{"compound": "MnCuAg2O4", "space_group": "P2/m", "method": "r²SCAN+U", "√⟨u²⟩ per Cartesian component for Ag at 298 K [Å]": 0.098, "√⟨u²⟩ per Cartesian component for Cu at 298 K [Å]": 0.080, "√⟨u²⟩ per Cartesian component for Mn at 298 K [Å]": 0.067, "√⟨u²⟩ per Cartesian component for O at 298 K [Å]": 0.083}
{"compound": "Rh2Rb3Br9", "space_group": "P63/mmc", "method": "r²SCAN+rVV10", "√⟨u²⟩ per Cartesian component for Rb at 298 K [Å]": 0.182, "√⟨u²⟩ per Cartesian component for Rh at 298 K [Å]": 0.125, "√⟨u²⟩ per Cartesian component for Br at 298 K [Å]": 0.159}
{"compound": "monoclinic CrI3", "method": "r²SCAN+U+rVV10", "√⟨u²⟩ per Cartesian component for Cr at 298 K [Å]": 0.113, "√⟨u²⟩ per Cartesian component for I at 298 K [Å]": 0.131}
{"compound": "InPdCa", "space_group": "Pnma", "method": "DFT (r2SCAN)", "√⟨u²⟩ per Cartesian component for Ca at 298 K [Å]": 0.109, "√⟨u²⟩ per Cartesian component for Pd at 298 K [Å]": 0.107, "√⟨u²⟩ per Cartesian component for In at 298 K [Å]": 0.100}